formula  symmetry  functional  result
BiGaTeO6  P312  DFT-PBEsol  lowest optical phonon at the zone centre (negative if imaginary) 107.9 cm⁻¹; mean electronic relative permittivity 5.174; long-wavelength refractive index (mean over directions) 2.275; birefringence (extraordinary less ordinary index) 0.012
Al1 In1 Te4 Zn1  No. 82  PET-OMAD-S (machine-learned potential)  lowest optical phonon at the zone centre (negative if imaginary) 54.64 cm⁻¹
Cu1 Fe4 Hf5  No. 123  PET-OMat-S (machine-learned potential)  lowest optical phonon at the zone centre (negative if imaginary) 40.58 cm⁻¹
Cd1 Mg1 Se4 Zn2  No. 121  MACE-MPA-0 (machine-learned potential)  lowest optical phonon at the zone centre (negative if imaginary) 56.71 cm⁻¹